Computed values

hybrid DFT (HSE06) predicts that a sheet of CoTeBr in C2/m (5 layers) has an E_vac − E_VBM of 5.59 eV.

BEEF-vdW predicts that a sheet of plumbous oxide in Pnma, no. 62 (4 layers) has an E_vac − E_VBM of 4.74 eV.

DFT (r2SCAN) predicts that the (010) surface of MgCdSeTe in Cc (17.6 Å film) has an E_vac − E_VBM of 6.01 eV.

DFT (r2SCAN) predicts that the (010) surface of Hg2Zn2S3Se in Cm (4.0 Å film) has an E_vac − E_VBM of 6.14 eV.

HISS gives Ba1 S3 Te1(001) in Pnma, no. 62 (16.5 Å film) an E_vac − E_VBM of 5.66 eV.

vdW-DF2 gives ordered Cd0.6Hg0.4S0.2Te0.8(010) in P1, no. 1 (9.0 Å film) an E_vac − E_VBM of 5.49 eV.

SCAN+rVV10 gives ordered Mg0.5Hg0.5S(010) in Cm, no. 8 (10.3 Å film) an E_vac − E_VBM of 6.24 eV.

r2SCAN+D3(BJ)-ATM gives Ag2 Sr1 Te2(010) in C2/c, no. 15 (8.8 Å film) an E_vac − E_VBM of 3.88 eV.

SCAN+rVV10 predicts that Ga1 In2 P2 Sb1(100) in I-4m2, no. 119 (8.4 Å film) has an E_vac − E_VBM of 4.66 eV.

hybrid DFT (HSE06) predicts that indium monophosphide(001) in P4_2/mnm, no. 136 (14.6 Å film) has an E_vac − E_VBM of 5.54 eV. Measurements on InP (F-43m) find an ionisation energy of 5.85 eV.

hybrid DFT (HSE06) gives a neutral vacant Ga site (VGa) in a sheet of Ga1 Rh1 Se3 (20-atom cell) (remark: doubtful) an E_vac − E_VBM of 6.02 eV.

HSEsol gives Ba2 Hf1 O1 S3(010) in Immm, no. 71 (7.5 Å film) an E_vac − E_VBM of 4.43 eV.